Crystal; Case; Theory; Remark; Isotropic part of the ¹¹⁵In hyperfine interaction [MHz]; Anisotropic ¹¹⁵In hyperfine interaction constant b (A∥ = a + 2b) [MHz]
InP (indium(III) phosphide); substitutional As on the In site (As_In), charge +1, spin 1/2, about Td symmetry, nucleus: In with 4 P at 2.56 Å, 4.97 Å from the atom with the most spin, mean of 12 alike; r2SCAN on HSE06 geometries; "the isotropic part lacks core polarization; in a test radical the isotropic part was over 25% off the all-electron value"; -3.99; -0.18
cubic indium(III) oxide; substitutional As on the O site (As_O), charge +2, spin 1/2, about C1 symmetry, nucleus: In with 6 O at 2.10 to 2.24 Å, 3.27 Å from the atom with the most spin; DD-PBE0 on HSE06 geometries; "this charge is never the stable one; the isotropic part lacks core polarization"; 20.7; 2.00